First-principles data

the aqueous reaction SiF2(NH2)2 + H3PO4 → NH3 + SiF2(NH2)(OP(O)(OH)2), undissociated molecules at 1 mol/L in pure water, no explicit solvent / ωB97M-V/SMD//B3LYP-D4 (remark: checked against only a few measurements) / reaction free energy at 25 °C: -24.5 kJ/mol / electronic reaction energy: -29.8 kJ/mol
methylated amorphous SiO2 (a model of SiOCH), with 2.8 Si-CH3 and 1.4 OH per nm², reaction C-H* + RuO4 → C-(RuO4·H)* at a full inhibitor layer of methanesulfonic acid (bound by MeSO3H + OH* → CH3SO3* + H2O; 0.7 per nm²), 1.45 nm² cell, gas at 10 Pa / transition-state theory on r²SCAN+rVV10 (remark: not checked against measurements; one patch of a glass that a learned potential made; the product can fall back, so it assumes a further step that takes 1 s; the slab may have a lower form; with estimated vibrations) / log10 of the site-normalised net rate (s⁻¹) at 150 °C, parallel reactions not considered: -9.0 / log10 of the site-normalised net rate (s⁻¹) at 250 °C, parallel reactions not considered: -7.4 / log10 of the site-normalised net rate (s⁻¹) at 350 °C, parallel reactions not considered: -8.0
single Cu adatom on W(110) with Mn in a quarter of its top layer / r²SCAN+rVV10 (remark: this method missed its lab check on metal adatoms; the added element's arrangement is assumed) / adatom adsorption energy, E_ads = E(slab+atom) − E(slab) − E(atom): -3.904 eV
clean m-HfO₂(-111), surface Hf atom (bonded to 6 O, and to C of the adsorbate; 0.9 Å below the adsorbate-free surface's top heavy atom) beside intact adsorbed AlMe2Cl, at a coverage of 0.76/nm² / r²SCAN on r²SCAN+rVV10 geometries / Bader effective charge of hafnium in the ground state: 2.64 e / final-state Bader charge of Hf, including the core-hole charge: 2.75 e
wurtzite AlN containing 16.7 at.% lutetium relative to total cations, (0001) film, equibiaxial strain -1%, one SQS realization, cell contents Al₄₀Lu₈N₄₈ / r2SCAN (remark: not checked against measurements) / open-circuit LA velocity along c, vL^D: 8.34 km/s
IGZO (space group No. 10), N_O-N_O pair, Ga and Zn ordered in rows, charge +3, spin 1/2, on the O site with 2 Ga and 2 Zn at a mean 1.99 Å and the O site with 1 Ga and 3 In at a mean 2.15 Å, about Cs symmetry, nucleus: Zn with 3 O at 1.92 to 1.94 Å, 3.22 Å from the atom with the most spin, mean of 2 alike / PBEsol on HSE06 geometries (remark: the isotropic part lacks core polarization) / isotropic hyperfine coupling constant of ⁶⁷Zn: 10.8 MHz / ⁶⁷Zn anisotropic hyperfine constant b (A∥ = a + 2b): 1.51 MHz
Si0.5Ge0.5(100)-(2×1), with one H on each dimer atom, band of the Ge-H stretch of GeH bonded to two Ge and Si (one mode per cell), 1.2 nm² cell / r²SCAN+rVV10 (remark: one random arrangement of the alloy) / mean internuclear distance r of the bonds taking part in the stretch: 1.541 Å / Cartesian interatomic force constant along the bond: 15.0 eV/Å²
clean (0001) surface of cobalt, O atom (in C5MoO5; bonded to C and Mo) of reacted Mo(CO)6 (split into C5MoO5 (on Co) and CO (on Co)), at a coverage of 1.19/nm² / r²SCAN ΔSCF on r²SCAN+rVV10 geometries (remark: its lab check passed, but had no case like this; other products may be lower) / oxygen 1s electron binding energy below the Fermi level after calibration against a single experimental peak: 531.10 eV